{"compound": "ordered In₀.₅Ga₀.₅S₀.₅Te₀.₅", "space_group": "P-6m2, no. 187", "system": "As_{Te} center, 1 in 8", "method": "MACE-MPA-0+D3(BJ) (machine-learned potential)", "substitution energy [eV]": 0.79}
{"compound": "Zr₃Rh₂PdAlIn₂", "space_group": "Amm2, no. 38", "method": "MACE-MPA-0 (machine-learned potential)", "heat of formation [eV per atom]": -0.71}
{"compound": "Ir₄Co₅", "system": "film, in (110) orientation,, about 11 Å thick ({100} on the underlying cubic axes), with Ni for the outermost Co", "method": "HSE06", "computed band gap Eg [eV]": 0.00}
{"compound": "YCo₄Sn₆", "space_group": "I-42m, no. 121", "system": "(0 0 1) surface, 13.9 Å film", "method": "HSE06", "computed band gap Eg [eV]": 0.00}
{"compound": "Si3GeO8", "space_group": "P21212", "method": "HSE06", "average distance from Ge to its 4 nearest neighbors [angstrom]": 1.723}
{"compound": "ordered CdAl₀.₅In₁.₅O₄", "space_group": "R-3m, no. 166", "method": "r2SCAN", "remark": "doubtful", "orientationally averaged effective hole mass (harmonic average) [mₑ]": 1.484}
{"compound": "TaGaOBr₂Cl₂", "space_group": "P1, no. 1", "method": "M05", "computed band gap Eg [eV]": 3.44}
{"compound": "Cu₂HfS₃", "space_group": "P2₁/m, no. 11", "system": "(0 1 0) surface, 3.6 Å film", "method": "HISS", "computed band gap Eg [eV]": 2.57}
{"compound": "MgCu₂TiS₄", "space_group": "I-4, no. 82", "method": "PET-OMat-S+D3(BJ) (machine-learned potential)", "GH [GPa]": 17.17, "isotropic Young's modulus in the Voigt–Reuss–Hill (VRH) scheme [GPa]": 48.11, "elastic constant C11 [GPa]": 96.18, "elastic constant C12 [GPa]": 71.62, "elastic constant C13 [GPa]": 74.36, "elastic constant C33 [GPa]": 96.50}
{"compound": "SrPt₄Ga₂Al", "space_group": "R-3m, no. 166", "system": "Ca_{Sr} center, 1 in 4", "method": "LDA", "DOS near EF (about ±0.4 eV) [states/eV per atom]": 0.369}
{"compound": "HfVAu₄", "space_group": "P4/mmm, no. 123", "system": "(1 1 0) surface, 7.4 Å film", "method": "r2SCAN", "net spin moment [μB per atom]": 0.40}
{"compound": "NiAs-type PdTe", "system": "I_{Te} center, 1 in 16", "method": "PET-OMAD-S (machine-learned potential)", "substitution energy [eV]": 0.46}
{"compound": "Sc5Si2Bi", "space_group": "Fmmm", "system": "neutral Bi vacancy, 32-atom cell, from the pure elements", "method": "PET-MAD-S 1.6 (machine-learned potential)", "E_form [eV]": 3.53}
{"compound": "Ti3C2N", "space_group": "Immm", "method": "PBEsol", "volume per atom [Å³ per atom]": 9.7}
{"compound": "Ti2ZnAl", "space_group": "P4/mmm", "method": "r2SCAN", "heat of formation [eV per atom]": -0.34}
{"compound": "CaIr₂Sn₂", "space_group": "P4/nmm, no. 129", "method": "SCAN+rVV10", "remark": "doubtful: it includes the strain energy of another functional's geometry", "heat of formation [eV per atom]": -0.51}